Simulation summary

We ran DFT-r2SCAN on Pd2 Pt1 Sc1 (P4/mmm) and found that its volume is 16 Å^3/atom.
When Ni2 Si2 Sr1 (I4/mmm) (-2.4% biaxial strain in the (001) plane) is calculated with DFT-HSE06, the D(E) averaged from about 0.2 eV below to about 0.2 eV above EF is 0.430 states/eV per atom, the strain energy is 11.36 meV per atom and the avg. in-plane stress (+ = tension) is -3.552 GPa.
When Ca1 Si3 Zn1 (I4mm) is calculated with DFT-PBEsol (remark: doubtful), the Drude plasma energy ħω_p along the c axis is 2.771 eV and the c-axis resistivity scaling figure of merit (ρ0λ) is 47.90 10⁻¹⁶ Ω m².
We ran DFT-PBEsol on Ga1 Na1 O2 (R-3m) and found that its total (electronic + ionic) dielectric constant is 11.